DFT results

r2SCAN+rVV10 gives Nb lattice-matched in-plane to an Pt(100) substrate a misfit strain εm of the film, referenced to its own bcc (100) (tensile positive) of -15.7 % and an epitaxial strain relative to fcc (100) at the same volume per atom (positive = tensile) of -5.4 %.
LAK on r2SCAN geometries predicts that an O atom (bonded to 3 In and 1 Ga; 2.76 Å from the defect) at interstitial H (charge -1; as a hydroxyl; nearest metals In at 2.7 Å, In at 2.7 Å, In at 2.7 Å, Ga at 2.8 Å and In at 3.2 Å) in amorphous In-Ga oxide (In:Ga = 3:1) (remark: such values missed their lab check; a learned potential made the glass; metals trap two of the electrons, and in HSE06 such forms are almost never as stable as charge +1; includes a lasting rearrangement of the glass) has a ¹⁷O quadrupolar coupling constant C_Q of 2.44 MHz.
r2SCAN predicts that an O atom (bonded to 4 In; 3.28 Å from the defect) at interstitial H (charge -1; as a hydroxyl; nearest metals In at 2.6 Å, In at 2.7 Å, In at 2.7 Å, In at 2.8 Å and In at 2.9 Å) in amorphous In2O3 (a-In2O3) (remark: such values missed their lab check; a learned potential made the glass; it may ionize in a larger cell; metals trap two of the electrons, and in HSE06 such forms are almost never as stable as charge +1) has a ¹⁷O quadrupolar coupling constant C_Q of 1.60 MHz and an EFG asymmetry parameter η of 0.60.
HSE06 on r2SCAN geometries gives a Zn atom (bonded to 4 O; 3.71 Å from the defect) at interstitial H (charge -1; as a hydroxyl; nearest metals Ga at 2.3 Å, Ga at 2.5 Å, Ga at 2.6 Å, Zn at 3.1 Å and Zn at 3.1 Å) in Ga-Zn-O in the amorphous phase (Ga:Zn at. ratio 1:2) (remark: such values missed their lab check; a learned potential made the glass; metals trap two of the electrons, and in HSE06 such forms are almost never as stable as charge +1) a C_Q (e²qQ/h) of ⁶⁷Zn of 15.9 MHz.
r2SCAN-D4//ωB97X-D3(BJ) gives gaseous IrCp(CO)(N2) (name: carbonyl(cyclopentadienyl)(dinitrogen)iridium) (remark: not checked against measurements) an ionisation energy (vertical) of 7.25 eV, an AIE of 7.18 eV, an adiabatic EA (anion relaxes to weakly associated fragments) of 0.15 eV and a vertical detachment energy of the anion (weakly bound fragments) of 1.78 eV.
r2SCAN+rVV10 gives a 3-atom Mo cluster on monolayer MoS2 (lowest form found, unreacted with the surface) (remark: this method missed its lab check; the flat form isn't level) a cluster binding energy per atom vs. separated adatoms on the surface (positive = bound) of 1.41 eV, an energy per atom above the bulk-metal reference of 3.42 eV and an E_bind per atom, free-atom reference (positive = stable) of 2.56 eV.
r2SCAN gives an O atom (bonded to 2 In and 1 Zn; 1.92 Å from the defect) at interstitial H (charge +1; as a hydroxyl; nearest metals Zn at 2.3 Å, In at 2.7 Å, In at 2.7 Å, In at 2.8 Å and Zn at 3.0 Å) in amorphous InGaZnO4 cooled from the melt at 3 K/ps (remark: such values missed their lab check; a learned potential made the glass) a ¹⁷O quadrupolar coupling constant C_Q of 4.52 MHz and an EFG asymmetry parameter η of 0.83.
ωB97X-D3(BJ) predicts that an intermediate complex in the ligand exchange ScBr3 + AlH(CH3)2 → ScHBr2 + Al(CH3)2Br in the gas phase (singlet spin state, old bonds retained alongside the new) has an entropy change from the isolated reactants at 298 K and 1 bar of -164.6 J/(mol K), a Sc–Al distance for the extra bond between the two reactants of 3.05 Å, a MBO(Sc–Al) for the additional bond between reactants 1 and 2 of 0.20 and a Hirshfeld fragment charge (first reactant) of 0.00 e.